Computed values

Q: What does SevenNet-0 (machine-learned potential) give for Ba3SnO4 (Pmm2) (remark: doubtful: it relaxed to a cell whose proportions differ from the given one's by over 8%; without LO-TO splitting)?
A: The highest Γ-point phonon frequency is 335 cm-1.

Q: What does SevenNet-l3i5 (machine-learned potential) give for Hf3TiC2Te2 (P-3m1) (remark: without LO-TO splitting)?
A: The highest Γ-point phonon frequency is 581 cm-1.